DFT results

At the PBEsol level, TaRuRhAl [P4mm] shows a lowest optical phonon frequency at Γ (imaginary shown as negative) of 128.0 cm⁻¹.
At the MACE-MPA-0 (machine-learned potential) level, BiScO3 (bismuth scandate) [P4mm] shows a lowest optical phonon frequency at Γ (imaginary shown as negative) of -109.3 cm⁻¹.
At the PET-OMAD-S (machine-learned potential) level, 6H-Ba4Ta2O9 [P63/m] ((0001) biaxial strain, ε = -2.4%) shows a lowest optical phonon frequency at Γ (imaginary shown as negative) of 31.66 cm⁻¹.
At the PBEsol level, In2PAs [P-4m2] (at 1 GPa) shows a lowest optical phonon frequency at Γ (imaginary shown as negative) of 61.64 cm⁻¹.
At the MACE-MPA-0 (machine-learned potential) level, ordered RuCo2In0.5Al0.5 [R-3m] shows a lowest optical phonon frequency at Γ (imaginary shown as negative) of 76.19 cm⁻¹.
According to SevenNet-0 (machine-learned potential), LiBaBi [P-62m] has a lowest optical phonon frequency at Γ (imaginary shown as negative) of 27.63 cm⁻¹.
At the PBEsol level, ordered In0.25Al0.75P0.5As0.5 [Pmm2] ((010) biaxial strain, ε = -1.5%) shows a lowest optical phonon frequency at Γ (imaginary shown as negative) of 57.60 cm⁻¹.
At the PBE level, TiZr2SiO8 [Cmm2] shows a lowest optical phonon frequency at Γ (imaginary shown as negative) of -75.12 cm⁻¹, an average ε∞ of 5.464 and an orientationally averaged refractive index in the long-wavelength limit of 2.338.
At the PET-MAD-S 1.6 (machine-learned potential) level, Hf2VTaSi4 [Pmmm] shows a lowest optical phonon frequency at Γ (imaginary shown as negative) of -104.2 cm⁻¹.
At the PBEsol level, ordered Hf0.5Ti0.5O2 [Pmc21] (+1.5% biaxial strain in (100), no Poisson relaxation) shows a lowest optical phonon frequency at Γ (imaginary shown as negative) of 32.42 cm⁻¹, an average ε∞ of 3.688 and an orientationally averaged refractive index in the long-wavelength limit of 1.920. In experiments on Hf0.5Ti0.5O2 (orthorhombic, Pbcn), the refractive index is 2.2 (film, at 550 nm, annealed, XPS Hf:Ti 0.38:0.62).
At the PET-OMat-S (machine-learned potential) level, ordered Cs0.5K0.5Cl [Cmcm] shows a lowest optical phonon frequency at Γ (imaginary shown as negative) of 10.43 cm⁻¹.
According to PBEsol, ZrSiC2 [P-4m2] has a lowest optical phonon frequency at Γ (imaginary shown as negative) of 218.9 cm⁻¹.
According to PBEsol, SnPb3S4 [Cmmm] (4 GPa) has a lowest optical phonon frequency at Γ (imaginary shown as negative) of 42.16 cm⁻¹.
According to rigid-ion Morse (force field), α-lithia has a lowest optical phonon frequency at Γ (imaginary shown as negative) of 487.4 cm⁻¹.
At the LDA level, Bi2O2Se (bismuth oxyselenide) [I4/mmm] (under uniaxial strain of +4.5% in the [001] direction) shows a lowest optical phonon frequency at Γ (imaginary shown as negative) of 27.36 cm⁻¹.
At the PBE level, a 2D sheet of Sb2Te3 (antimony(III) telluride) (biaxial in-plane strain ε = +0.5%) shows a lowest optical phonon frequency at Γ (imaginary shown as negative) of 44.38 cm⁻¹.